Calculated properties

When an O atom (neighbours Ga at 1.83 Å (which has 4 O), Ga at 1.84 Å (5 O), Zn at 1.98 Å (4 O); 3.17 Å from the defect) at an O vacancy holding one H (charge +1; as H on metal; the missing O was bonded to 1 In and 2 Ga; nearest metals Ga at 1.8 Å, In at 2.1 Å, Ga at 2.8 Å, Ga at 3.2 Å and Ga at 3.2 Å) in amorphous indium gallium zinc oxide with an atomic ratio of In:Ga:Zn = 1:3:2 is calculated with LAK on r²SCAN geometries (remark: such values missed their lab check; a learned potential made the glass; the sign means little, as η is near 1), the electric quadrupole coupling constant C_Q of the O-17 nucleus is -3.66 MHz and the EFG asymmetry parameter η is 0.98.